With EAM (force field), we obtain for Fe3Pd (No. 164) a shear modulus (Hill average) of 41.77 GPa, a Young's modulus (Hill average) of 112.8 GPa, an elastic constant C11 of 191.9 GPa, an elastic constant C12 of 121.0 GPa, an elastic constant C13 of 72.80 GPa and an elastic constant C33 of 212.1 GPa.

With r2SCAN, we obtain for FePtPd2 (Fm-3m) (at 8 GPa) a calculated band gap of 0.00 eV.

Calculations on Y4As2S3 (P-6m2) with PET-MAD-S 1.6+D3(BJ) (machine-learned potential) yield a lowest optical phonon at the zone centre (negative if imaginary) of 27.59 cm⁻¹.

Calculations on zinc-blende SiGe (No. 216) ((110)-plane biaxial strain: +2.4%, cell clamped out of plane) with PBE+rVV10L yield a lowest optical phonon at the zone centre (negative if imaginary) of 377.5 cm⁻¹.

With PBEsol, we obtain for Ti2NbCP2 (P3m1) a formation energy of -0.93 eV per atom.

With LDA, we obtain for TaNb2P3 (No. 8) a density of states within about 0.2 eV of the Fermi level of 0.220 states/eV per atom.

Calculations on K2InCoF6 (Fm-3m) with PET-OMat-S (machine-learned potential) yield a lowest optical phonon at the zone centre (negative if imaginary) of -67.11 cm⁻¹.

Calculations on CsLiNb2O6 (No. 146) with LDA (remark: doubtful: this method may have relaxed the cell to another structure than the given one) yield a volume of 16.3 Å³ per atom.

With PBE, we obtain for Ba2BiNbO6 (P4/mmm) a volume of 16.2 Å³ per atom.

Calculations on Zr4CoAg (I422) with PBE yield a volume of 19.8 Å³ per atom.

With PBEsol, we obtain for PbSiGe2 (Pmm2) (+1.6% uniaxial strain along [100]) a longest distance from Si to its first shell of neighbours of 2.638 Å and a mean transverse strain of -0.408 %.

With PBE, we obtain for LaLuO3 (No. 156) a lowest optical phonon at the zone centre (negative if imaginary) of 93.94 cm⁻¹ and a mean electronic relative permittivity of 4.498.

Calculations on Ba2PbSnO6 (P4/mmm) with PBEsol (remark: doubtful) yield a density of states within about 0.2 eV of the Fermi level of 0.047 states/eV per atom.

With MACE-MPA-0 (machine-learned potential), we obtain for Zr3MoC4 (No. 12) a volume of 12.3 Å³ per atom.

Calculations on Sr3AsSb (No. 221) (at 2 GPa) with PBEsol yield a lattice constant a of 5.649 Å, a density of 4.232 g/cm³, a mean distance to the nearest neighbour of 3.059 Å, a shortest distance from Sb to its first shell of neighbours of 3.995 Å, a longest distance from Sb to its first shell of neighbours of 3.995 Å and a change in volume of -5.458 %.

With LDA, we obtain for Al3NP2 (No. 156) (-1.5% (0001) biaxial strain) an energy relative to the unstrained cell of 4.925 meV/atom and a mean in-plane stress, positive in tension of -3.221 GPa.

Calculations on CoSi (No. 62) with r2SCAN+rVV10 yield a magnetic moment of 0.22 μB per atom.

Calculations on Rh2Sn (Pnma) (-1% uniaxial strain along [010]) with PET-OMat-S (machine-learned potential) yield an energy relative to the unstrained cell of 0.662 meV/atom and a uniaxial stress, positive in tension of -1.342 GPa.

With MACE-MPA-0 (machine-learned potential), we obtain for Ti7IrSi8 (No. 6) (remark: without LO-TO splitting) a highest zone-center phonon of 392 cm⁻¹.

Calculations on KAgO (No. 139) with LDA yield a hole mass (harmonic mean over directions) of 3.010 m_e.

With r2SCAN+D3(BJ), we obtain for HfTaSi2O8 (No. 12) a density of states within about 0.4 eV of the Fermi level of 0.085 states/eV per atom.

Calculations on a freestanding sheet of Sn2SSe with SCAN yield an electron affinity of 3.22 eV.

Calculations on InScO3 (No. 156) with HSE06 yield a calculated band gap of 3.65 eV.

With PBEsol, we obtain for NbTaMo2 (No. 225) a volume of 16.3 Å³ per atom.

Calculations on HfZrTiN3 (No. 44) with LDA yield a density of states within about 0.2 eV of the Fermi level of 0.371 states/eV per atom.

Calculations on MoP (No. 187) (-2.4% [0001] uniaxial strain, lateral dimensions fixed) with LDA yield a lowest optical phonon at the zone centre (negative if imaginary) of 434.8 cm⁻¹.

Calculations on C15 NaPt2 with r2SCAN yield a longitudinal speed of sound in a polycrystal of 4.185 km/s, a transverse speed of sound in a polycrystal of 2.344 km/s and an elastic Debye temperature of 297.8 K.

With PBE, we obtain for Sr2V3Ir (P63/mmc) a magnetic moment of 0.00 μB per atom.

With revPBE, we obtain for Cu2HfVO4 (No. 123) (at 16 GPa) a magnetic moment of 0.29 μB per atom.

With PBEsol, we obtain for a freestanding sheet of InGaSe3 (in-plane uniaxial ε = +2%, ⊥ shortest lattice translation) (remark: doubtful) an ionization energy of 6.06 eV.

Calculations on CdMgSTe (No. 160) with PBE yield a formation energy of -0.82 eV per atom.

Calculations on NbMo (No. 221) with MS2 (remark: without LO-TO splitting) yield a highest zone-center phonon of 260 cm⁻¹.